Simulation summary

- ordered Hf0.25Zr0.75CoPtIn (P-43m, #215), up-up-down-down spin configuration: HSE calculated band gap 0.0 eV
- Y2Pd4In3 (P-3m1, #164): HLE17 calculated band gap 0.0 eV
- In7Te10 (R32, #155), biaxially strained by +0.75% in the (0001) plane: r²SCANh calculated band gap 1.9 eV
- chalcopyrite CdSiP2, +1.5% biaxial strain parallel to (001), zero out-of-plane strain: RS-DDH calculated band gap 1.9 eV [observed: unstrained CdSiP2 (chalcopyrite, I-42d): band gap 2.2 eV (0 K)]